First-principles data

Task: estimate the DFT-r2SCAN result for Pd3RhCsTe2 [Amm2, orthorhombic] (remark: the magnetic order is undecided).
Answer: magnetization M 0.00 Bohr magnetons per atom

Task: estimate the DFT-PBEsol result for HfTa2B2C2 [P-6m2].
Answer: magnetization M 0.00 Bohr magnetons per atom